Calculated properties

When missing O atom with 2 F atoms added, near the boundary of amorphous HfO₂ on amorphous SiO₂ (0.8 angstroms inside the SiO₂ (amorphous) from interface 1) is calculated with HSE06 (remark: one site in one model; a nearby site is lower; a lower state of another sort isn't counted; not checked against measurements), the E_b (positive = bound) vs. 2 isolated interstitial F atoms 4.8 Å into a-SiO₂, E_F at the VBM of a-HfO₂ is 6.13 eV.